First-principles data

Within r²SCAN+U, monoclinic NbV3O8 (P2/m, No. 10) is found to have a bulk modulus B of 217 GPa. cubic Ni2HfGa (Fm-3m, No. 225) was studied in r2SCAN, where its bulk modulus B equals 179 GPa.